DFT results

Calculations on a Σ11(113) grain boundary in Cu with PET-MAD (a learned potential, grain ang: 20, relaxed ang: 14) yield a boundary energy of 0.345 J/m² and an excess volume of 0.133 Å.
Calculations on the second configuration of the (11-23) grain boundary in ruthenium with PET-MAD (a learned potential) yield a boundary energy of 1.81 J/m² and an excess volume of 0.331 Å.
With PET-MAD (a learned potential), we obtain for the pristine Σ9(221) Ir GB a boundary energy of 1.17 J/m² and an excess volume of 0.290 Å.
With r2SCAN (VASP, on a learned potential's structure, cutoff ev: 450, mesh ang: 32, semicore: True), we obtain for a Σ5 twist (100) grain boundary in Mo, second form a boundary energy of 2.59 J/m².